According to ωB97X-D3(BJ), gaseous i-Si4H10⁺ (doublet, cation of: isotetrasilane) has a lowest Hirshfeld spin population on one silyl ligand of 0.03 and a highest Hirshfeld spin population on one silyl ligand of 0.28.